DFT-r2SCAN run on ordered Cd₀.₁Zn₀.₉ (Amm2, No. 38), +0.75% isotropic strain within the (001) plane (remark: doubtful) finished: energy difference ΔE with respect to the unstrained lattice = 0.638 meV per atom
rVV10 run on SnGeSb₄Te₈ (R3̄m, No. 166), +1.6% uniaxial strain parallel to [112̄0] finished: c-axis length = 82.86 Å, calculated density = 6.016 g/cm³, average nearest-neighbor distance = 3.086 Å, minimum distance from Te to its nearest neighbors = 3.051 Å, first-shell Te bond distance (max.) = 3.260 Å